Simulation summary

| Compound | System | Theory | Remark | Isotropic ⁶⁹Ga hyperfine coupling a [MHz] | Axial ⁶⁹Ga hyperfine coupling b (A∥ = a + 2b) [MHz] |
|---|---|---|---|---|---|
| GaN | antimony atom occupying a nitrogen lattice site (SbN), charge +2, spin 1, about C1 symmetry, nucleus: Ga with 3 N at 1.89 to 1.90 Å and 1 Sb at 2.51 Å, 2.51 Å from the atom with the most spin | HSE06 hybrid DFT | the ground state is unsure; the isotropic part lacks core polarization | -60.1 | 19.2 |